Computed values

Crystal	Space group	System	Functional	Remark	Result
Cs2ScBr5	P4/mmm	on the lattice of Cs2ScCl5	HSE06 hybrid DFT	-	average nearest-neighbor distance 2.871 Å; average distance from the Br site to the atoms in its nearest-neighbour shell 2.596 Å
monoclinic NiO4V	P2/c	uniaxial [010] strain of -2.25%	PBEsol+DMFT	-	maximum long-time d-shell magnetic moment in the paramagnetic phase 0.837 Bohr magnetons; instantaneous d-shell moment (maximum over sites) 1.397 Bohr magnetons; mass enhancement m*/m 3.202
tetragonal Co6Ga4MnMo	I4/mmm	-	BEEF-vdW	doubtful: it includes the strain energy of another functional's geometry	formation energy from the elements -0.14 eV atom⁻¹
Lu2ScInN	P4/mmm	-	AM05	-	N(E) within ~0.2 eV of E_F 0.402 states/eV per atom; isotropic shear modulus μ (Hill approximation) 82.86 GPa; modulus of elasticity (Hill average) 197.4 GPa; second-order elastic constant C11 223.8 GPa; second-order elastic constant C12 42.33 GPa; second-order elastic constant C13 53.02 GPa
tetragonal CaTiO3	I4/mcm	+1.5% uniaxial strain along [110]	MACE-MPA-0 (machine-learned potential)	without LO-TO splitting	highest-frequency Γ mode without LO–TO splitting 813 1/cm
orthorhombic HfNb3O8	Pmmm	-	DFT-LDA	-	N(E) within ~0.4 eV of E_F 0.464 states/eV per atom
trigonal I6InPbSc	P312	-	SevenNet-l3i5 (machine-learned potential)	-	second-order elastic constant C44 4.04 GPa; isotropic Poisson ratio (VRH) 0.304; v_L (polycrystal) 1.730 km s⁻¹; S-wave velocity of the polycrystalline material 0.918 km s⁻¹; Debye temperature from elastic constants 84.61 K
monoclinic AlPd2Sn	P21/c	uniaxial [001] strain of -1.6%	r2SCAN meta-GGA	-	lattice parameter a 7.080 Å; unit-cell parameter b 6.653 Å; c lattice constant 5.876 Å; mass density 8.604 g/cm^3; average nearest-neighbor distance 2.555 Å; shortest center-to-vertex distance in the Al coordination polyhedron 2.508 Å
tetragonal In3LaMg4	P4/mmm	-	HSE06 hybrid DFT	-	formation energy from the elements -0.29 eV atom⁻¹
SmNi3B2	P6/mmm	-	MACE-MPA-0 (machine-learned potential)	doubtful: it relaxed to a cell whose proportions differ from the given one's by over 8%	second-order elastic constant C44 91.39 GPa; isotropic Poisson ratio (VRH) 0.277; v_L (polycrystal) 6.035 km s⁻¹; S-wave velocity of the polycrystalline material 3.349 km s⁻¹; Debye temperature from elastic constants 492.2 K
monoclinic SSeW	Cm	-	rev-vdW-DF2	-	formation energy from the elements -0.76 eV atom⁻¹
tetragonal Al4C5Nb	I4/m	-	SevenNet-l3i5 (machine-learned potential)	without LO-TO splitting	highest-frequency Γ mode without LO–TO splitting 741 1/cm
Nb	Im-3m	-	PBEsol+SOC	-	N(E) within ~0.2 eV of E_F 1.548 states/eV per atom; average band velocity magnitude at E_F 5.520 10⁵ m/s
orthorhombic C3S2	Cmce	-	r2SCAN+D3(BJ)	-	m_e* 1.36 m_e
tetragonal Mo3Si2	P4/mbm	-	PET-OMat-S (machine-learned potential)	-	bulk modulus B 215 GPa
monoclinic GeRu2Si	P21	+1.2% isotropic strain within the (010) plane	r2SCAN meta-GGA	-	lattice parameter a 4.834 Å; unit-cell parameter b 4.726 Å; c lattice constant 4.852 Å; mass density 9.077 g/cm^3; average nearest-neighbor distance 2.414 Å; shortest center-to-vertex distance in the Ru coordination polyhedron 2.400 Å
monoclinic C4H4I2ZnN2	C2/c	-	r2SCAN+D3(BJ)	-	total (electronic + ionic) dielectric constant 7.1
tetragonal AuCl6Cs2Cu	I4/mmm	-	MACE-MPA-0 (machine-learned potential)	-	formation energy from the elements -1.24 eV atom⁻¹
cubic Al2RuTi	F-43m	ε_biax = +2.25% in the (111) plane, all other strains zero	r2SCAN meta-GGA	-	reciprocal of the direction-averaged inverse hole effective mass 0.590 m_e; energy difference ΔE with respect to the unstrained lattice 17.59 meV/atom; avg. in-plane stress (+ = tension) 8.608 GPa
trigonal AuLaO8SSe	P3m1	-	r2SCAN meta-GGA	-	formation energy from the elements -1.49 eV atom⁻¹
orthorhombic BiC2Cl4N3	Cmcm	-	rVV10	-	formation energy from the elements 0.01 eV atom⁻¹
Sn8S4SeTe3	C2/m	+2% uniaxial strain along [001]	r2SCAN meta-GGA	-	energy difference ΔE with respect to the unstrained lattice 1.607 meV/atom; axial stress under uniaxial loading (tensile positive) 0.903 GPa
triclinic C7H5I2NO2	P-1	-	HSE06+D3(BJ)	-	average volume per atom 13.3 Å3/atom
monoclinic Ag10SSeTe4	C2	-	DFT (PBEsol)	-	N(E) within ~0.4 eV of E_F 0.353 states/eV per atom